Calculated properties

[HSE] wurtzite AlN (P63mc), Sc on Al's site next to Si on Al's site, charge 0, spin 1/2, about C1 symmetry, nucleus: Al with 4 N at 1.87 to 1.94 Å, 2.97 Å from the atom with the most spin: ²⁷Al CQ = -3.47 MHz, electric field gradient asymmetry parameter = 0.27, spin density integrated over the atom's Voronoi cell = 0.100 electrons, p-orbital spin population in the atom's PAW sphere = 0.011 electrons, integrated d spin density inside the atomic PAW sphere = 0.011 electrons
[DD-PBE0 on HSE06 geometries] α-Al2O3 (R-3c), Ta_Al center, charge -3, spin 1/2, about C1 symmetry, nucleus: Al with 4 O at 1.80 to 2.12 Å, 2.67 Å from the atom with the most spin (remark: this charge is never the stable one): ²⁷Al CQ = 9.20 MHz, spin density integrated over the atom's Voronoi cell = 0.040 electrons